DFT results

Compound & Space group & Case & Method & Remark & Result & experiment \\
\hline
indium oxide & Pbcn & - & sX-LDA & - & calculated minimum direct band gap 2.284 eV & In2O3 (cubic bixbyite, Ia-3): optical gap = 3.75 eV \\
WTaAl$_{2}$ & Cmmm & - & PBEsol & without LO-TO splitting & highest-frequency Γ mode without LO–TO splitting 358 cm⁻¹ & - \\
ordered TiP$_{0.25}$Sb$_{0.75}$ & Cmmm & - & PBEsol & without LO-TO splitting & highest-frequency Γ mode without LO–TO splitting 445 cm⁻¹ & - \\
LuSbO$_{4}$ & I4$_{1}$/a & - & PET-OMat-S+D3(BJ) (machine-learned potential) & - & lowest zone-center optical phonon frequency (negative if imaginary) 23.76 cm⁻¹ & - \\
Ga4B2As3Sb3 & P3m1 & +0.5% biaxial strain in the (0001) plane & r2SCAN & - & lowest zone-center optical phonon frequency (negative if imaginary) 35.30 cm⁻¹ & - \\
Zr$_{4}$NiPd & P4/mmm & - & WC & - & mean density of states in a window of roughly ±0.2 eV centred on E$_{F}$ 0.840 states/eV per atom & - \\
Ru$_{6}$GeSi$_{2}$ & P$\bar{6}$2m & using the Pd$_{6}$GeSi$_{2}$ cell parameters & optB86b-vdW+SOC & - & mean density of states in a window of roughly ±0.2 eV centred on E$_{F}$ 1.281 states/eV per atom; highest spin moment of any atom 0.336 μ_B; maximum magnitude of the site-projected orbital moment 0.017 μ_B & - \\
Mg$_{2}$HgZn$_{3}$Te$_{6}$ & P3m1 & - & PBEsol & - & Debye temperature from elastic wave velocities 184.8 K & - \\